| Formula | Case | Theory | Remark | Result |
|---|---|---|---|---|
| otherwise hydrogen-terminated Ge(110) surface | reaction I* + H* → HI(g) (recombinative desorption) at two top atoms that face each other across a trough (Ge-I and Ge-H), A = 1.36 nm² per surface cell | r2SCAN+rVV10 | - | zero-point correction to the reaction energy (to the separated products) -0.09 eV |
| otherwise H-terminated Si(001)-(2×1) | reaction GeH3SiH3(g) → GeH3* + SiH3* (dissociative adsorption) at neighbouring atoms of two dimers in one row (bare Si and bare Si), A = 2.36 nm² per surface cell | r2SCAN+rVV10 | other bonds change too; the product isn't quite the equation's | zero-point correction to the reaction energy (from the separated reactants to the product) 0.00 eV |